DFT results

Crystal; Symmetry; Functional; Result
BaAg2SiS4; I222; DFT-r2SCAN; "Ag 4d electron count per atom (filled states) 9.8; normalized first moment of the occupied Ag 4d projected density of states about the VBM -4.04 eV; Ba 5p electron count per atom (filled states) 6.0; normalized first moment of the occupied Ba 5p projected density of states about the VBM -13.41 eV; Si 3p electron count per atom (filled states) 2.2; S 3p electron count per atom (filled states) 4.9"
Cs2OsBrCl5; I4mm; r²SCAN+rVV10; "Cl 3p electron count per atom (filled states) 5.5; normalized first moment of the occupied Cl 3p projected density of states about the VBM -3.32 eV"
ScHfAu2Ga2; P-6m2; DFT-r2SCAN; "Sc 3d electron count per atom (filled states) 1.9; occupied Sc 3d band center relative to the Fermi level -1.99 eV; Hf 5d electron count per atom (filled states) 3.0; occupied Hf 5d band center relative to the Fermi level -2.56 eV; Au 5d electron count per atom (filled states) 9.5; occupied Au 5d band center relative to the Fermi level -5.44 eV"
Ba2NiRuO6; Fm-3m; r²SCAN+U; "O 2p electron count per atom (filled states) 5.1; occupied O 2p band center relative to the Fermi level -2.74 eV"
dicesium disulfide; P41212; r²SCAN+rVV10; "Cs 5p electron count per atom (filled states) 6.0; normalized first moment of the occupied Cs 5p projected density of states about the VBM -8.46 eV; S 3p electron count per atom (filled states) 4.9; normalized first moment of the occupied S 3p projected density of states about the VBM -2.03 eV"
VW5Mo2; I4/mmm; DFT-r2SCAN; "V 3d electron count per atom (filled states) 3.9; occupied V 3d band center relative to the Fermi level -1.94 eV; W 5d electron count per atom (filled states) 4.9; occupied W 5d band center relative to the Fermi level -2.94 eV; Mo 4d electron count per atom (filled states) 5.2; occupied Mo 4d band center relative to the Fermi level -3.04 eV"
NiVSe2; P21/c; r²SCAN+rVV10; "Ni 3d electron count per atom (filled states) 8.8; normalized first moment of the occupied Ni 3d projected density of states about the VBM -2.23 eV; V 3d electron count per atom (filled states) 3.9; normalized first moment of the occupied V 3d projected density of states about the VBM -2.15 eV; Se 4p electron count per atom (filled states) 4.5; normalized first moment of the occupied Se 4p projected density of states about the VBM -3.92 eV"
Zr3PdPtAuZn3; P-6; DFT-r2SCAN; "Au 5d electron count per atom (filled states) 9.6; occupied Au 5d band center relative to the Fermi level -5.33 eV; Zn 3d electron count per atom (filled states) 9.9; occupied Zn 3d band center relative to the Fermi level -7.36 eV"
Ba2ScGaO5; Imma; DFT-r2SCAN; "Ba 5p electron count per atom (filled states) 5.9; normalized first moment of the occupied Ba 5p projected density of states about the VBM -10.61 eV; Sc 3d electron count per atom (filled states) 1.2; normalized first moment of the occupied Sc 3d projected density of states about the VBM -2.00 eV; Ga 4s electron count per atom (filled states) 0.5; normalized first moment of the occupied Ga 4s projected density of states about the VBM -5.82 eV"
WPt6Cu; P4/mmm; DFT-r2SCAN; "W 5d electron count per atom (filled states) 4.7; occupied W 5d band center relative to the Fermi level -4.10 eV; Pt 5d electron count per atom (filled states) 8.9; occupied Pt 5d band center relative to the Fermi level -3.84 eV; Cu 3d electron count per atom (filled states) 9.8; occupied Cu 3d band center relative to the Fermi level -2.05 eV"
C8H14O10S2; P21; r²SCAN+rVV10; "S 3p electron count per atom (filled states) 1.4; normalized first moment of the occupied S 3p projected density of states about the VBM -6.60 eV"
HfCu; P4mm; DFT-r2SCAN; "Hf 5d electron count per atom (filled states) 3.2; occupied Hf 5d band center relative to the Fermi level -2.06 eV; Cu 3d electron count per atom (filled states) 9.7; occupied Cu 3d band center relative to the Fermi level -3.55 eV"
La2MnIr4Ga3; P-4m2; DFT-r2SCAN; "Ir 5d electron count per atom (filled states) 8.1; occupied Ir 5d band center relative to the Fermi level -2.62 eV; Ga 4s electron count per atom (filled states) 1.2; occupied Ga 4s band center relative to the Fermi level -7.15 eV; Ga 4p electron count per atom (filled states) 2.2; occupied Ga 4p band center relative to the Fermi level -3.35 eV"
Sc4RhPt2; R-3m; DFT-r2SCAN; "Sc 3d electron count per atom (filled states) 1.8; occupied Sc 3d band center relative to the Fermi level -2.47 eV; Rh 4d electron count per atom (filled states) 8.4; occupied Rh 4d band center relative to the Fermi level -2.72 eV; Pt 5d electron count per atom (filled states) 8.9; occupied Pt 5d band center relative to the Fermi level -4.15 eV"
BaMg2As2; Fddd; r²SCAN+rVV10; "Ba 5p electron count per atom (filled states) 6.0; normalized first moment of the occupied Ba 5p projected density of states about the VBM -13.43 eV; As 4s electron count per atom (filled states) 1.8; normalized first moment of the occupied As 4s projected density of states about the VBM -9.82 eV; As 4p electron count per atom (filled states) 5.0; normalized first moment of the occupied As 4p projected density of states about the VBM -1.69 eV"
MgRuIrSb; F-43m; DFT-r2SCAN; "Ru 4d electron count per atom (filled states) 7.8; occupied Ru 4d band center relative to the Fermi level -2.80 eV; Ir 5d electron count per atom (filled states) 8.4; occupied Ir 5d band center relative to the Fermi level -3.65 eV; Sb 5s electron count per atom (filled states) 1.5; occupied Sb 5s band center relative to the Fermi level -11.63 eV"
RaRhF5; Immm; DFT-r2SCAN; "Rh 4d electron count per atom (filled states) 7.1; normalized first moment of the occupied Rh 4d projected density of states about the VBM -2.09 eV; F 2p electron count per atom (filled states) 5.6; normalized first moment of the occupied F 2p projected density of states about the VBM -4.05 eV"
Ac2Pu2O7; Fd-3m; r²SCAN+U; "Ac 6d electron count per atom (filled states) 1.0; normalized first moment of the occupied Ac 6d projected density of states about the VBM -3.21 eV; Ac 5f electron count per atom (filled states) 0.4; normalized first moment of the occupied Ac 5f projected density of states about the VBM -2.52 eV; Pu 6d electron count per atom (filled states) 1.4; normalized first moment of the occupied Pu 6d projected density of states about the VBM -3.63 eV"
Cr2FeIr; Immm; DFT-r2SCAN; "Cr 3d electron count per atom (filled states) 5.0; occupied Cr 3d band center relative to the Fermi level -2.17 eV; Fe 3d electron count per atom (filled states) 6.5; occupied Fe 3d band center relative to the Fermi level -3.38 eV; Ir 5d electron count per atom (filled states) 8.1; occupied Ir 5d band center relative to the Fermi level -3.27 eV"
Rb2Cu2GeCl6; C2/m; r²SCAN+rVV10; "Rb 4p electron count per atom (filled states) 6.0; normalized first moment of the occupied Rb 4p projected density of states about the VBM -10.76 eV; Cu 3d electron count per atom (filled states) 9.8; normalized first moment of the occupied Cu 3d projected density of states about the VBM -1.10 eV; Ge 4s electron count per atom (filled states) 1.9; normalized first moment of the occupied Ge 4s projected density of states about the VBM -6.72 eV"
BaZn2Ge2; P4/nmm; DFT-r2SCAN; "Ge 4p electron count per atom (filled states) 3.8; occupied Ge 4p band center relative to the Fermi level -2.49 eV"
TaNiRuPt; Pmmm; DFT-r2SCAN; "Ta 5d electron count per atom (filled states) 3.8; occupied Ta 5d band center relative to the Fermi level -3.61 eV; Ni 3d electron count per atom (filled states) 8.8; occupied Ni 3d band center relative to the Fermi level -2.17 eV; Ru 4d electron count per atom (filled states) 7.4; occupied Ru 4d band center relative to the Fermi level -2.77 eV"
La2Pt3Ga2; Cmcm; DFT-r2SCAN; "La 5d electron count per atom (filled states) 2.0; occupied La 5d band center relative to the Fermi level -3.13 eV; La 4f electron count per atom (filled states) 0.2; occupied La 4f band center relative to the Fermi level -2.40 eV; Pt 5d electron count per atom (filled states) 8.9; occupied Pt 5d band center relative to the Fermi level -3.47 eV"
CuAuTe2; C2/m; r²SCAN+rVV10; "Te 5p electron count per atom (filled states) 4.4; occupied Te 5p band center relative to the Fermi level -3.47 eV"